* Sr10As2Se7 [P21/c, #14]: r²SCAN modulus of rigidity 25 GPa, E 62 GPa
* SrAl2Te4 [Fddd, #70]: r2SCAN+rVV10 modulus of rigidity 18 GPa, E 45 GPa
* Y3NiBi3 [I-4m2]: r²SCAN modulus of rigidity 38 GPa, E 95 GPa
* LaGeAsO6 [P312, #149]: r²SCAN modulus of rigidity 71 GPa, E 187 GPa
* GeS [Pm]: r2SCAN+rVV10 modulus of rigidity 26 GPa, E 62 GPa
* ScNi3Cu2 [P213, #198]: r²SCAN modulus of rigidity 76 GPa, E 198 GPa
* GaSnF7 [Imma]: r²SCAN modulus of rigidity 23 GPa, E 56 GPa
* Ca4Tc5O20 [I41/a, #88]: r²SCAN modulus of rigidity 20 GPa, E 52 GPa
* ordered AcTe0.5Se0.5 [R-3m, #166]: r2SCAN+rVV10 modulus of rigidity 27 GPa, E 71 GPa
* Y4PdGa12 [Im-3m, #229]: r²SCAN modulus of rigidity 59 GPa, E 144 GPa
* NiCuSb2 [P-3m1, #164]: r²SCAN modulus of rigidity 43 GPa, E 114 GPa
* NaMn2FeO6 [Pnma]: r2SCAN+U modulus of rigidity 90 GPa, E 224 GPa
* I-Cu2MoS4 [I-42m]: r2SCAN+rVV10 modulus of rigidity 22 GPa, E 54 GPa
* trigonal Mg3As2: r²SCAN modulus of rigidity 26 GPa, E 69 GPa
* ordered Cd0.2Zn0.8S [P3m1, #156]: r2SCAN+rVV10 modulus of rigidity 29 GPa, E 77 GPa
* Hf2CN [I41/amd, #141]: r²SCAN modulus of rigidity 205 GPa, E 487 GPa